Simulation summary

Q: What does DFT (r2SCAN) give for trigonal ordered Mg0.5Zn0.5O (space group P3m1)?
A: The average LO phonon energy is 72 meV.

Q: What does DFT (r2SCAN) give for orthorhombic ZnAgPS4 (space group Pna21)?
A: The average LO phonon energy is 31 meV.

Q: What does DFT (r2SCAN) give for trigonal BiGeSbO6 (space group P312)?
A: The average LO phonon energy is 57 meV.

Task: estimate the r2SCAN+rVV10 and r2SCAN result for orthorhombic TiBa2S4 (space group Pnma).
Answer: average LO phonon energy 22 meV

Q: What does DFT (r2SCAN) give for cubic Zr3N4 (space group Fd-3m)?
A: The average LO phonon energy is 74 meV.

Task: estimate the r2SCAN+rVV10 and r2SCAN result for SbPS (space group P1).
Answer: average LO phonon energy 27 meV

Q: What does DFT (r2SCAN) give for rhombohedral Rh2S3 (space group R-3c)?
A: The average LO phonon energy is 40 meV.

Q: What does r2SCAN+rVV10 and r2SCAN give for orthorhombic InYTe3 (space group Ama2)?
A: The average LO phonon energy is 21 meV.